PBE0-D3(BJ) predicts that gaseous Zn(C2H5)(acac) (acac: acetylacetonate) has a Zn-C distance (centre to ligand) of 1.941 Å, a shortest Zn-O distance (centre to ligand) of 1.943 Å, a longest Zn-O distance (centre to ligand) of 1.953 Å, an intrinsic atomic orbital charge on the central Zn of 1.33 e and a Bader charge on the central Zn of 1.07 e. PBE0-D3(BJ) gives gaseous ZnMe(NMe2) a Zn-C distance (centre to ligand) of 1.910 Å, a Zn-N distance (centre to ligand) of 1.806 Å, an intrinsic atomic orbital charge on the central Zn of 1.25 e and a Bader charge on the central Zn of 0.92 e. ωB97X-D3(BJ) gives the gas-phase silylation reaction Zn(CH$_3$)$_2$ + Si$_2$H$_6$ → Zn(SiH$_3$)(CH$_3$) + SiH$_3$CH$_3$ a Zn-C distance (reacting bond in the first reactant) of 1.94 Å, a Zn-C Mayer bond order (reacting bond in the first reactant) of 1.01, a Hirshfeld charge on the Zn in the first reactant of 0.48 e, a Si-Si distance (reacting bond in the second reactant) of 2.33 Å, a Si-Si Mayer bond order (reacting bond in the second reactant) of 0.95 and a Hirshfeld charge on the Si at the reaction site in the second reactant of 0.2 e. ωB97X-D3(BJ) gives the transition state of the gas-phase ligand exchange B(CH3)3 + Zn(C2H5)2 → B(CH2CH3)(CH3)2 + Zn(C2H5)(CH3) (singlet path, step 1 of 2) a Zn-C distance (bond that the reaction forms) of 2.53 Å and a Zn-C Mayer bond order (bond that the reaction forms) of 0.11. ωB97X-D3(BJ) predicts that the product complex of the gas-phase ligand exchange Al(CH3)2Cl + Zn(C2H5)2 → Al(C2H5)(CH3)Cl + Zn(C2H5)(CH3) (singlet) has a Zn-C distance (bond that the reaction forms) of 2.13 Å and a Zn-C Mayer bond order (bond that the reaction forms) of 0.64. ωB97X-D3(BJ) gives gaseous ZnMeBr (name: bromo(methyl)zinc) a Zn-C distance of 1.929 Å, a Zn-Br distance of 2.242 Å and a Br-Zn-C angle of 180 degrees. ωB97X-D3(BJ) gives gaseous ZnEt(SMe) (name: ethyl(methanethiolato)zinc) a Zn-C distance (center to ligand) of 1.948 Å, a Zn-S distance of 2.166 Å and a C-Zn-S angle of 180 degrees. PBE0-D3(BJ) gives gaseous Zn(CF3)Cl a Zn-C distance (centre to ligand) of 1.965 Å, a Zn-Cl distance (centre to ligand) of 2.070 Å, an intrinsic atomic orbital charge on the central Zn of 1.24 e and a Bader charge on the central Zn of 1.00 e. PBE0-D3(BJ) predicts that gaseous Zn(C2H5)(dmap) (dmap: 1-dimethylamino-2-propoxide) has a Zn-C distance (centre to ligand) of 1.941 Å, a Zn-N distance (centre to ligand) of 2.262 Å, a Zn-O distance (centre to ligand) of 1.828 Å, an intrinsic atomic orbital charge on the central Zn of 1.29 e and a Bader charge on the central Zn of 1.00 e. ωB97X-D3(BJ) predicts that an intermediate of the gas-phase ligand exchange B(CH3)3 + Zn(C2H5)2 → B(CH2CH3)(CH3)2 + Zn(C2H5)(CH3) (singlet, with both the old and the new bonds) has a Zn-C distance (bond that the reaction forms) of 2.27 Å and a Zn-C Mayer bond order (bond that the reaction forms) of 0.30. ωB97X-D3(BJ) predicts that gaseous Zn(CH2SiMe3)Cl⁻ (doublet, anion of: chloro(trimethylsilylmethyl)zinc) has a Zn-C distance (center to ligand) of 2.048 Å, a Zn-Cl distance of 2.317 Å and a C-Zn-Cl angle of 119 degrees. PBE0-D3(BJ) gives gaseous [Zn(vinyl)Cl]2 a Zn-C distance (centre to ligand) of 1.914 Å, a shortest Zn-Cl distance (centre to ligand) of 2.274 Å, a longest Zn-Cl distance (centre to ligand) of 2.345 Å, an intrinsic atomic orbital charge on the central Zn of 1.27 e, a Bader charge on the central Zn of 1.00 e and a distance between the two central atoms of 3.196 Å. ωB97X-D3(BJ) predicts that gaseous ZnEt2(AsH3)⁻ (doublet, anion of: (arsine)diethylzinc) (remark: the ion is at best metastable) has a Zn-C distance (center to ligand) of 2.029 Å, a Zn-As distance of 2.578 Å, a As-Zn-C angle of 113 degrees and a C-Zn-C angle of 134 degrees. ωB97X-D3(BJ) gives gaseous ZnMe(GeH3)⁺ (doublet, cation of: (germyl)(methyl)zinc) a Zn-C distance of 2.015 Å, a Zn-Ge distance of 2.566 Å and a C-Zn-Ge angle of 180 degrees. ωB97X-D3(BJ) predicts that gaseous ZnMe(OSiH3)⁻ (doublet, anion of: methyl(siloxo)zinc) has a Zn-C distance of 2.033 Å, a Zn-O distance of 1.933 Å and a C-Zn-O angle of 119 degrees.